{"compound": "Cs5SiBiAs2", "space_group": "#11", "system": "temperature: 300", "method": "r2SCAN", "lattice thermal conductivity in its best direction at 300 K by the Boltzmann equation in r2SCAN [W/(m K)]": 0.26, "mean lattice thermal conductivity with one isotope of each element at 300 K by the Boltzmann equation in r2SCAN [W/(m K)]": 0.21, "share of the heat-carrying phonons' scattering that is by four-phonon collisions at 300 K by the Boltzmann equation in r2SCAN [%]": 21.2, "free path beyond which half of the heat is carried at 300 K by the Boltzmann equation in r2SCAN [nm]": 2.7, "lattice thermal conductivity along a at 300 K by the Boltzmann equation in r2SCAN [W/(m K)]": 0.16, "lattice thermal conductivity along b at 300 K by the Boltzmann equation in r2SCAN [W/(m K)]": 0.26}
{"compound": "MnAlSi", "space_group": "#107", "method": "r2SCAN", "lattice thermal conductivity in its best direction at 300 K by the Boltzmann equation in r2SCAN [W/(m K)]": 37.36}
{"compound": "Lu4C3", "space_group": "#220", "system": "temperature: 300", "method": "r2SCAN+rVV10", "lattice thermal conductivity in its best direction at 300 K by the Boltzmann equation in r2SCAN [W/(m K)]": 6.31, "mean lattice thermal conductivity with one isotope of each element at 300 K by the Boltzmann equation in r2SCAN [W/(m K)]": 6.36, "share of the heat-carrying phonons' scattering that is by four-phonon collisions at 300 K by the Boltzmann equation in r2SCAN [%]": 17.4, "free path beyond which half of the heat is carried at 300 K by the Boltzmann equation in r2SCAN [nm]": 13.3, "lattice thermal conductivity along a at 300 K by the Boltzmann equation in r2SCAN [W/(m K)]": 6.31, "lattice thermal conductivity along b at 300 K by the Boltzmann equation in r2SCAN [W/(m K)]": 6.31}
{"compound": "cubic BaF2", "space_group": "Fm-3m", "system": "temperature: 300", "method": "r2SCAN", "lattice thermal conductivity in its best direction at 300 K by the Boltzmann equation in r2SCAN [W/(m K)]": 7.98, "mean lattice thermal conductivity with one isotope of each element at 300 K by the Boltzmann equation in r2SCAN [W/(m K)]": 8.00, "share of the heat-carrying phonons' scattering that is by four-phonon collisions at 300 K by the Boltzmann equation in r2SCAN [%]": 8.4, "free path beyond which half of the heat is carried at 300 K by the Boltzmann equation in r2SCAN [nm]": 49.5, "lattice thermal conductivity along a at 300 K by the Boltzmann equation in r2SCAN [W/(m K)]": 7.98, "lattice thermal conductivity along b at 300 K by the Boltzmann equation in r2SCAN [W/(m K)]": 7.98, "experiment": "thermal conductivity = 0.12 W/(cm K) (fluorite, single crystal, 273 K)"}